r2SCAN run on tetragonal B3N2P (space group #119), -2.4% uniaxial strain along [110] finished: lattice parameter a = 2.758 angstrom, lattice constant c = 11.93 angstrom, calculated density = 3.349 g cm⁻³, nearest-neighbor distance averaged over all atoms = 1.667 angstrom, minimum first-shell distance around B = 1.627 angstrom, longest center-to-vertex distance in the B coordination polyhedron = 1.632 angstrom
r2SCAN run on orthorhombic In2ScYN4 (space group #25), -3% uniaxial strain along [001] finished: lattice parameter a = 3.344 angstrom, lattice parameter b = 4.774 angstrom, lattice constant c = 6.352 angstrom, calculated density = 6.869 g cm⁻³, nearest-neighbor distance averaged over all atoms = 2.285 angstrom, minimum first-shell distance around N = 2.265 angstrom